Computed values

Calculations on FeBPO4(OH)2 [P3221] with r²SCAN+U yield a principal EFG component Vzz at the B site of -0.31 ×10²¹ V/m², an asymmetry parameter of the electric field gradient at B of 0.81, an absolute value of the nuclear quadrupole coupling constant of boron of 0.303 MHz, a highest nuclear quadrupole resonance frequency of boron of 0.167 MHz, a principal EFG component Vzz at the P site of -2.31 ×10²¹ V/m² and an asymmetry parameter of the electric field gradient at P of 0.56.
With r²SCAN, we obtain for PdInSn2 [P21/m] a DOS at the Fermi level (SOC included) of 0.41 per eV per atom.
Calculations on HfSe [I4_1md, tetragonal] with r²SCAN yield a L* of 73, a CIELAB a* (+ red, − green) of -1, a yellowness (b*) of 3 and a CIE 1976 a,b chroma of 3.
With r²SCAN, we obtain for HgCd2 [I4/mmm, tetragonal] a principal EFG component Vzz at the Cd site of -10.8 ×10²¹ V/m² and an asymmetry parameter of the electric field gradient at Cd of 0.00.
Calculations on VRuB3 [Cmcm, orthorhombic] with r²SCAN yield a bulk modulus K of 306 GPa.
Calculations on C7H13ClOPdS [P-1, triclinic] with r²SCAN with spin–orbit coupling yield a r2SCAN+SOC band gap of 2.17 eV.
Calculations on Cu6CoF12 [P-1, triclinic] with r²SCAN+U yield an electronic density of states at the Fermi level N(EF) of 0.36 per eV per atom.
Calculations on Cs4Zn3F10 [Cmce, orthorhombic] with HSE yield a computed smallest direct band-gap energy Eg,dir of 7.16 eV and a computed band gap including spin-orbit coupling of 7.16 eV.